InAl3SbAs3 (R3m, no. 160) / DFT-r2SCAN / formation energy: -0.45 eV per atom